DFT results

Si(100)-(2×1), with one Cl on each dimer atom, etch step (*Si)2(*SiCl)SnCl + Cl2(g) → (*Si)2SnCl2 + *SiCl2 (Cl2 breaking the Sn-Si dimer bond; Sn in place of the reacting Si atom), 1.18 nm² cell by RPBE//r²SCAN+rVV10 (remark: r2SCAN+rVV10 missed its lab check on barriers; a lower path may exist; a spin crossing wasn't calculated; a state is metallic, and so sensitive to the k-mesh; its electronic state is in doubt; other bonds change too; the product isn't quite the equation's) -> backward activation energy Ea,b 2.29 eV
otherwise adsorbate-free InN(10-10) surface, reaction OH* + H* → O* + H2(g) (elimination from an adsorbed fragment; the group's H leaves with the other site's H) at two bonded surface atoms (In-OH and N-H), surface supercell of 1.61 nm² by RPBE//r²SCAN+rVV10 (remark: not checked against measurements; a spin crossing wasn't calculated; its electronic state is in doubt; the path's product lies well above the lowest; the surface rearranged as it relaxed) -> energy barrier of the reverse surface reaction, from adsorbed products 0.34 eV